Calculated properties

DFT-LDA predicts that the (11-20) surface of AlGaMgO4 (space group R3m) (6.3 Å film) has an ionization potential (IP) of 6.47 eV.